Computed values

formula & symmetry & system & method & average volume per atom [Å^3/atom] \\
\hline
Ga4Te2SeS & P3m1, #156 & +2.4% (0001) biaxial strain & PBE+D3(BJ) & 27.2 \\